Calculations on the second intermediate in the aqueous cleavage of the Ti-O bond of Ti(OSiH3)2(OH)-OSiH3 (a cluster model of a silicate of Ti) by H3PO4 (3 further explicit waters, etchant at 1 mol/L, a path on which the metal first binds the new group; at this point: with the bond whole and a new group other than water on the metal) with ωB97M-V/SMD//B3LYP-D4 yield a Ti(central)–O(leaving) Wiberg index of 0.29, an IAO charge on the central Ti atom of 1.47 e and an IAO charge on the leaving O of -0.86 e.